{"compound": "a-Si₃N₄ with 4.3 NH₂/nm² and 4.3 NH/nm²", "system": "reaction N-H* + HfCp(NMe2)3 → N-Hf(C5H5)(NMe2)2* + HNMe2 (HfCp(NMe2)3 = (cyclopentadienyl)tris(dimethylamido)hafnium) at a full inhibitor layer of 1,2,4-triazole (bound by triazole + NH2* → C2H2N3* + NH3; 3.4 per nm²), less one molecule per cell,, surface cell area 1.16 nm², p = 10 Pa", "method": "transition-state theory on HSE06-D3(BJ)//r2SCAN+rVV10", "remark": "not checked against measurements; a lower path may exist; an unconfirmed saddle; its edge-sharing tetrahedra may be unusually reactive; one patch of a glass that a learned potential made; the slab has a lower form; with estimated vibrations", "log10 of the net rate per site in s⁻¹, ignoring competing reactions (150 °C)": -10.7, "log10 of the net rate per site in s⁻¹, ignoring competing reactions (250 °C)": -9.7, "log10 of the net rate per site in s⁻¹, ignoring competing reactions (350 °C)": -9.0}
{"compound": "SiOCH model surface of methylated a-SiO₂ (2.8 Si-CH₃/nm², 1.4 OH/nm²)", "system": "reaction [C2H3O2]* + Ru(acac)3 → acac* + [C2H3O2]Ru(acac)2 (Ru(acac)3 = tris(acetylacetonato)ruthenium) at a full inhibitor layer of acetic acid (bound by AcOH + OH* → C2H3O2* + H2O; 0.7 per nm²), surface cell area 1.45 nm², p = 10 Pa", "method": "transition-state theory on rev-vdW-DF2//r2SCAN+rVV10", "remark": "not checked against measurements; a higher saddle may lie on the way; an unconfirmed saddle; crowded by its periodic images; one patch of a glass that a learned potential made; the by-product is still bonded; the slab may have a lower form; with estimated vibrations", "log10 of the net rate per site in s⁻¹, ignoring competing reactions (150 °C)": -24.2, "log10 of the net rate per site in s⁻¹, ignoring competing reactions (250 °C)": -20.6, "log10 of the net rate per site in s⁻¹, ignoring competing reactions (350 °C)": -18.0}